Calculated properties

rev-vdW-DF2//r2SCAN+rVV10 gives the etch step (*O)2SiF(OH) + HF(g) + NH3(g) → (*O)2SiF2 + H2O(g) + NH3(g) (HF replacing OH, with NH3 as the proton's relay) on OH-terminated α-quartz SiO2(0001) (geminal silanols, 9.7 OH/nm²) (1.44 nm² cell) (remark: r2SCAN+rVV10 missed its lab check on barriers; a higher saddle may lie on the way; a proton is already shared or passed in the adsorbed state; the saddle covers only a later part of the step; the saddle may be that of another motion) an activation barrier (from the adsorbed state) of 0.83 eV.
HSE06-D3(BJ)//r2SCAN+rVV10 with a CCSD(T) cluster correction predicts that the etch step (*N)Si(OH)3 + H2O(g) → *NH + Si(OH)4(g) (H2O breaking the last Si-N back bond; once the site has reacted with 2 H2O) on amorphous Si3N4 with NH2 and NH surface densities of 4.3 and 4.3 nm⁻² (at the Si that starts bonded to O at 1.62, O at 1.64, O at 1.64 and N at 1.75 Å, whose 1.75 Å bond breaks, 1.16 nm² cell) (remark: r2SCAN+rVV10 missed its lab check on barriers; its edge-sharing tetrahedra may be unusually reactive; one patch of a glass that a learned potential made; one site of one small amorphous model; the surface is metastable, as it has a lower form) has an activation barrier (from the adsorbed state) of 1.89 eV.
r2SCAN+rVV10 predicts that the reaction O-H* + Ti(C5Me5)(OMe)3 → O-Ti(C5Me5)(OMe)2* + MeOH (first ligand exchange) on hydroxylated α-phase Al2O3(0001) at 15.3 bridging OH per nm² (1.37 nm² cell) (remark: this method missed its lab check on barriers) has an activation barrier (from the adsorbed state) of 1.34 eV, a transition-state energy (relative to the separated reactants) of 0.22 eV and an overall barrier (largest rise from any state to a later one, desorption included) of 1.34 eV.
RPBE//r2SCAN+rVV10 gives the reaction H2O(g) + CH3* → OH* + CH4(g) (exchange with a surface group; the molecule's H atom bonds to the surface group's C atom, and the rest of the molecule stays on the surface) at a surface In atom on otherwise uncovered (10-10) surface of InN (a neighbouring N bears H, 1.61 nm² cell) (remark: not checked against measurements) an activation barrier (from the adsorbed state) of 0.91 eV, a transition-state energy (relative to the separated reactants) of 0.52 eV and a reverse barrier (from the adsorbed products) of 1.05 eV.
rev-vdW-DF2//r2SCAN+rVV10 gives the reaction Si-H* + Ta(OEt)5 → Si-Ta(OEt)4* + EtOH (ligand exchange on a hydrogen-ended surface) on H:Si(100)-2×1 with both atoms of every dimer singly terminated (1.18 nm² cell) (remark: not checked against measurements; crowded by its periodic images) an activation barrier (from the adsorbed state) of 1.01 eV, a transition-state energy (relative to the separated reactants) of 0.19 eV and a reverse barrier (from the adsorbed products) of 0.36 eV.
RPBE//r2SCAN+rVV10 predicts that the etch step (*NH)(*O)Si(OH)2 + H2O(g) + H2O(g) → (*NH)Si(OH)3 + *OH + H2O(g) (H2O breaking the Si-O back bond, with a second H2O as the proton's relay; once the site has reacted with 1 H2O) on non-crystalline Si2N2O with functional groups at areal densities of 1.7 nm⁻² (NH2), 3.4 nm⁻² (OH) and 3.4 nm⁻² (NH) (at the Si that starts bonded to O at 1.62, O at 1.63, O at 1.66 and N at 1.71 Å, whose 1.66 Å bond breaks, 1.18 nm² cell) (remark: r2SCAN+rVV10 missed its lab check on barriers; a higher saddle may lie on the way; its edge-sharing tetrahedra may be unusually reactive; one patch of a glass that a learned potential made; one site of one small amorphous model; the saddle covers only a later part of the step; the surface is metastable, as it has a lower form) has an activation barrier (from the adsorbed state) of 2.34 eV and a transition-state energy (relative to the separated reactants) of 1.63 eV.
rev-vdW-DF2 on r2SCAN+rVV10 geometries gives the reaction Hf-O + NH3 → Hf-NH2 + H-O of one molecule with one Hf-O bond in amorphous HfAl2O5 (at one 1.96 Å bond picked for a low product, with the attacked Hf bonded to 6 O, and the leaving O to 2 Hf at an angle of 139° to the bond) (remark: barely checked against measurements; a learned potential made the glass; other bonds change too; probably about 0.2 eV too low, to judge by coupled cluster on molecules; the search is unsure in glasses with a metal; includes the molecule's move from another atom, where it may react more easily; leaves out any barrier to the bond's final parting) an activation barrier (from the molecule's lowest state beside the bond) of 1.03 eV.
rev-vdW-DF2//r2SCAN+rVV10 predicts that the ligand transfer Cl* + Al(CH3)3 → CH3* + AlCl(CH3)2, which hands CH3 to a top Co atom (originally bonded to 5 Cl) on CoCl2 (10-14) (1.49 nm² cell) (remark: r2SCAN+rVV10 missed its lab check on barriers; a higher saddle may lie on the way; a lower path may exist) has an activation barrier (from the adsorbed state) of 0.51 eV, a transition-state energy (relative to the separated reactants) of -0.34 eV and an overall barrier (largest rise from any state to a later one, desorption included) of 1.63 eV.
r2SCAN on r2SCAN+rVV10 geometries predicts that the reaction Hf-O + NH3 → Hf-NH2 + H-O of one molecule with one Hf-O bond in a-Hf2Si2O5N2 (at the bond with the lowest transition state found) (remark: barely checked against measurements; a learned potential made the glass; probably about 0.2 eV too low, to judge by coupled cluster on molecules; the search is unsure in glasses with a metal; includes the molecule's move from another atom, where it may react more easily) has an activation barrier (from the molecule's lowest state beside the bond) of 0.32 eV.
HSE06-D3(BJ)//r2SCAN+rVV10 with a ωB97M-V cluster correction gives the etch step (*Ge)GeH3 → *GeH + GeH2(g) (GeH2 leaving; once the site has reacted with 2 H2) on dimerized Si0.5Ge0.5(100)-(2×1) with all dimer atoms singly capped by hydrogen (1.22 nm² cell) (remark: r2SCAN+rVV10 missed its lab check on barriers; a lower path may exist; one random arrangement of the alloy; the products lie above the transition state; the saddle covers only part of the step) an activation barrier of 1.57 eV and an overall barrier (largest rise from any state to a later one, desorption included) of 2.03 eV.
ωB97M-V//r2SCAN+rVV10 gives the ligand transfer F* + AlCl(CH3)2 → CH3* + AlFCl(CH3), which hands CH3 to a top In atom (originally bonded to 3 O and 3 F) on fluorinated bixbyite In2O3(111), F areal density 3.4 × 10¹⁴ cm⁻² (1.78 nm² cell) (remark: r2SCAN+rVV10 missed its lab check on barriers; a higher saddle may lie on the way; the barrier may be largely the molecule's release from another site; the reagent may bind far more strongly at the surface's O) an activation barrier (from the adsorbed state) of 1.74 eV and an overall barrier (largest rise from any state to a later one, desorption included) of 3.02 eV.
rev-vdW-DF2//r2SCAN+rVV10 gives the ligand transfer F* + B(CH3)3 → CH3* + BF(CH3)2, which hands CH3 to a top Al atom (originally bonded to 5 F) on amorphous AlF3 (1.39 nm² cell) (remark: r2SCAN+rVV10 missed its lab check on barriers; a higher saddle may lie on the way; one site of one small amorphous model) an activation barrier (from the adsorbed state) of 0.95 eV, a transition-state energy (relative to the separated reactants) of 0.46 eV, a reverse barrier (from the adsorbed products) of 0.55 eV and an overall barrier (largest rise from any state to a later one, desorption included) of 0.95 eV.
ωB97M-V//r2SCAN+rVV10 predicts that the reaction O-Zr(NMe2)3* + H2O → O-Zr(NMe2)2(OH)* + HNMe2 (co-reactant's ligand exchange; following O-H* + Zr(NMe2)4 → O-Zr(NMe2)3* + HNMe2; the grafted Zr is bonded to two O and one OH of the surface) on amorphous Ta2O5 with 4.7 OH per nm² (1.27 nm² cell) (remark: r2SCAN+rVV10 missed its lab check on barriers; a higher saddle may lie on the way; one patch of a glass that a learned potential made; the reference surface relaxed to a lower form; the starting fragment isn't quite the equation's) has an activation barrier (from the adsorbed state) of 0.86 eV and a transition-state energy (relative to the separated reactants) of 0.15 eV.
r2SCAN on r2SCAN+rVV10 geometries gives the reaction Ge-Se + CH3OH → Ge-OCH3 + H-Se of one molecule with one Ge-Se bond in a-GeSe (at one 2.58 Å bond picked as typical, with the attacked Ge bonded to 2 Se and 1 Ge, and the leaving Se to 3 Ge at angles of 92° and 93° to the bond) (remark: barely checked against measurements; a learned potential made the glass; other bonds change too; probably about 0.2 eV too low, to judge by coupled cluster on molecules) an activation barrier (from the molecule's lowest state beside the bond) of 1.95 eV.
ωB97M-V//r2SCAN+rVV10 gives the reaction O-H* + Mn(iPr-amd)2 → O-Mn(iPr-amd)* + HiPr-amd (first ligand exchange; iPr-amd = N,N'-diisopropylacetamidinato) on hydroxylated m-HfO2(-111), OH_t = 2.3 nm⁻² and OH_br = 2.3 nm⁻² (t = terminal, br = bridging) (1.31 nm² cell) (remark: r2SCAN+rVV10 missed its lab check on barriers; a barrierless path may exist; crowded by its periodic images) an activation barrier (from the adsorbed state) of 0.67 eV, a transition-state energy (relative to the separated reactants) of -1.73 eV and a reverse barrier (from the adsorbed products) of 0.48 eV.
RPBE//r2SCAN+rVV10 gives the reaction Cl* + H* → HCl(g) (recombinative desorption) at neighbouring atoms of two dimers in one row (Si-Cl and Ge-H) on strained Si0.75Ge0.25(001)-(2×1):H, lattice-matched in plane to Si (−1.0%), with the reaction site excluded from the H coverage (2.36 nm² cell) (remark: r2SCAN+rVV10 missed its lab check on barriers; a lower path may exist; one random arrangement of the alloy; the saddle may be that of another motion) an activation barrier of 2.49 eV, a reverse barrier (from the adsorbed products) of -0.05 eV and an overall barrier (largest rise from any state to a later one, desorption included) of 2.54 eV.
r2SCAN+rVV10 gives the reaction Si-O + HBr → Si-Br + H-O of one molecule with one Si-O bond in a-La2Si2O7 (at one 1.66 Å bond picked for a low transition state, with the attacked Si bonded to 4 O, and the leaving O to 2 Si at an angle of 123° to the bond) (remark: barely checked against measurements; a learned potential made the glass; other bonds change too; probably about 0.2 eV too low, to judge by coupled cluster on molecules; the search is unsure in glasses with a metal; the highest of 2 saddles; the molecule is no longer intact at the start) an activation barrier (from the molecule's lowest state beside the bond) of 0.45 eV.
RPBE//r2SCAN+rVV10 predicts that the reaction SiH3* → SiH2* + H* (decomposition of an adsorbed fragment; the group's H moves to a surface P atom that is three or more bonds from its site, and its Si atom bonds to a surface In atom that is two bonds from its site) at two bonded surface atoms (In-SiH3 and P-H) on otherwise uncovered (110) surface of InP (1.47 nm² cell) (remark: r2SCAN+rVV10 missed its lab check on barriers) has an activation barrier of 1.43 eV and a reverse barrier of 0.77 eV.
rev-vdW-DF2//r2SCAN+rVV10 gives the reaction TiCl4 → TiCl3* + Cl* (dissociative adsorption) on bare GaAs(110) (1.35 nm² cell) (remark: r2SCAN+rVV10 missed its lab check on barriers) an activation barrier (from the adsorbed state) of 0.20 eV, a transition-state energy (relative to the separated reactants) of -0.53 eV, a reverse barrier of 0.28 eV and an overall barrier (largest rise from any state to a later one) of 0.20 eV.
RPBE//r2SCAN+rVV10 predicts that the etch step (*Ge)2(*GeH)Ge(OH) + H2O(g) + H2O(g) → (*Ge)(*GeH)Ge(OH)2 + *GeH + H2O(g) (H2O breaking the Ge-Ge back bond, with a second H2O as the proton's relay) on (100) germanium with a 2×1 dimer reconstruction and every dimer atom singly H-terminated (1.28 nm² cell) (remark: r2SCAN+rVV10 missed its lab check on barriers) has an activation barrier (from the adsorbed state) of 1.99 eV, a transition-state energy (relative to the separated reactants) of 1.85 eV and a reverse barrier (from the adsorbed products) of 1.02 eV.
r2SCAN+rVV10 predicts that the reaction O-H* + O-Ta(NMe2)4* → (O)2Ta(NMe2)3* + HNMe2 (later ligand exchange; following O-H* + Ta(NMe2)5 → O-Ta(NMe2)4* + HNMe2; the grafted Ta is bonded to two O of the surface) on hydroxylated monoclinic ZrO2(001) surface bearing 7.5 bridging OH per nm² (1.07 nm² cell) (remark: this method missed its lab check on barriers) has an activation barrier of 0.12 eV and a reverse barrier (from the adsorbed products) of 0.53 eV.
r2SCAN+rVV10 gives the reaction O-SnMe(NMe2)2* + H2O → O-SnMe(NMe2)(OH)* + HNMe2 (co-reactant's ligand exchange; following O-H* + SnMe(NMe2)3 → O-SnMe(NMe2)2* + HNMe2; the grafted Sn is bonded to one O and one OH of the surface) on hydroxylated wurtzite ZnO(0001), OH_br density = 5.6 nm⁻² (br = bridging) (1.08 nm² cell) (remark: this method missed its lab check on barriers; a barrierless path may exist; a higher saddle may lie on the way; the polar slab has an unscreened field; the reference surface relaxed to a lower form; the surface rearranged as it relaxed) an activation barrier (from an intermediate) of 1.15 eV, a transition-state energy (relative to the separated reactants) of -0.61 eV and a reverse barrier (from an intermediate) of 0.83 eV.
rev-vdW-DF2//r2SCAN+rVV10 gives the ligand transfer F* + In(CH3)3 → CH3* + InF(CH3)2, which hands CH3 to a top Li atom (originally bonded to 5 F) on LiF (100) (1.18 nm² cell) (remark: r2SCAN+rVV10 missed its lab check on barriers; no saddle was found; the ligand ends on another atom) an activation barrier (from the adsorbed state) of 2.80 eV.
ωB97M-V//r2SCAN+rVV10 predicts that the ligand transfer F* + B(CH3)3 → CH3* + BF(CH3)2, which hands CH3 to a top In atom (originally bonded to 6 F) on InF3(01-12) (1.17 nm² cell) (remark: r2SCAN+rVV10 missed its lab check on barriers) has an activation barrier (from the adsorbed state) of 0.13 eV, a transition-state energy (relative to the separated reactants) of -0.20 eV and a reverse barrier (from the adsorbed products) of 0.53 eV.